First-principles data

When Sr substituting for Ca in CaSc2Pt3 (space group P4/mmm) (1 in 4) is calculated with HSE06, the density of states N(E) averaged over approximately EF ± 0.4 eV is 0.437 states/eV per atom.
We ran r²SCAN on neutral Ga on the Mg site in Mg-Ir-Ga compound Mg₂Ir₂Ga (space group P4/mbm, tetragonal) (40-atom supercell) and found that its average outward relaxation of the first-neighbor shell around the defect is -0.017 angstrom and its displacement d_max of the most displaced host atom is 0.159 angstrom.
When Hf6Co4SiGe5 (space group Cm) is calculated with SevenNet-0 (machine-learned potential), the GH is 40.79 GPa, the Young's modulus (Voigt–Reuss–Hill average) is 113.0 GPa, the Γ-point frequency of the computational cell's topmost phonon branch is 373.8 cm-1, the enthalpy of mixing ΔH_mix from the Cmcm end members Hf₃Co₂Si₃ and Hf₃Co₂Ge₃ is -9.137 meV atom⁻¹, the polycrystalline Poisson's ratio ν (Hill average) is 0.386 and the polycrystalline P-wave velocity is 4.449 km/s.
When the (010) surface of calcium bismuth oxide CaBi₂O₄ (space group C2/m, monoclinic) (8.8 Å slab) is calculated with r²SCAN, the E_vac − E_VBM is 5.04 eV.